Within revPBE, Y2InGaO6 (space group P-6m2) is found to have a theoretical smallest direct gap of 2.434 eV.
O10Ta3V (space group Pm) (biaxially strained by +1.2% in the (001) plane) was studied in HSE03, where its theoretical smallest direct gap equals 2.875 eV.